Simulation summary

In experiments on ZnTe (F-43m), the cohesive energy is 109 kcal/mol. In experiments on ZnTe (cubic, F-43m), the density is 5.636 g/cm³ (single crystal, 298 K). According to r²SCAN+rVV10, ZnTe (R-3) has a crystal density of 4.70 g cm⁻³, a signed distance to the hull of all other phases (positive above) of 284 meV atom⁻¹ and an E_coh of 2.34 eV atom⁻¹.

At the r²SCAN+rVV10 level, BiSbS (Pmmn) shows a crystal density of 7.18 g cm⁻³, a signed distance to the hull of all other phases (positive above) of 109 meV atom⁻¹, an E_coh of 2.95 eV atom⁻¹ and an electronic density of states at the Fermi level N(EF) of 0.32 per eV per atom.

At the r²SCAN level, Ca7Ni13 (Cmcm) shows a crystal density of 5.51 g cm⁻³, a signed distance to the hull of all other phases (positive above) of 16 meV atom⁻¹, an E_coh of 3.86 eV atom⁻¹ and an electronic density of states at the Fermi level N(EF) of 0.70 per eV per atom.

According to r²SCAN+rVV10, LaAgMgSe3 (Pnma) has a crystal density of 5.84 g cm⁻³, a signed distance to the hull of all other phases (positive above) of 97 meV atom⁻¹ and an E_coh of 4.30 eV atom⁻¹.

According to r²SCAN+rVV10, ScAlZrSe5 (Pmn21) has a crystal density of 4.38 g cm⁻³, a signed distance to the hull of all other phases (positive above) of 40 meV atom⁻¹ and an E_coh of 4.91 eV atom⁻¹.

At the r²SCAN+rVV10 level, La2Yb2Te5 (I4/mmm) shows a crystal density of 6.57 g cm⁻³, a signed distance to the hull of all other phases (positive above) of 267 meV atom⁻¹, an E_coh of 4.43 eV atom⁻¹ and an electronic density of states at the Fermi level N(EF) of 0.98 per eV per atom.

At the r²SCAN+rVV10 level, RePdP2 (P21/m) shows a crystal density of 10.03 g cm⁻³, a signed distance to the hull of all other phases (positive above) of 76 meV atom⁻¹, an E_coh of 5.28 eV atom⁻¹ and an electronic density of states at the Fermi level N(EF) of 0.20 per eV per atom.

According to r²SCAN+rVV10, TaFe2As3 (Pmn21) has a crystal density of 9.52 g cm⁻³, a signed distance to the hull of all other phases (positive above) of 50 meV atom⁻¹, an E_coh of 4.84 eV atom⁻¹ and an electronic density of states at the Fermi level N(EF) of 0.21 per eV per atom.

At the r²SCAN+U level, Au2Ti2O5 (P-1) (non-spin-polarized) shows a crystal density of 7.81 g cm⁻³.

At the r²SCAN+U level, NaCoTaO4 (P1) shows a crystal density of 6.84 g cm⁻³ and a signed distance to the hull of all other phases (positive above) of 43 meV atom⁻¹.

At the r²SCAN level, Sm2Au9Al14 (I4/mmm) shows a crystal density of 8.68 g cm⁻³, a signed distance to the hull of all other phases (positive above) of 3 meV atom⁻¹ and an electronic density of states at the Fermi level N(EF) of 0.35 per eV per atom.

At the r²SCAN level, Hf2CuSi3 (Imma) shows a crystal density of 8.92 g cm⁻³, a signed distance to the hull of all other phases (positive above) of 5 meV atom⁻¹, an E_coh of 5.71 eV atom⁻¹ and an electronic density of states at the Fermi level N(EF) of 0.23 per eV per atom.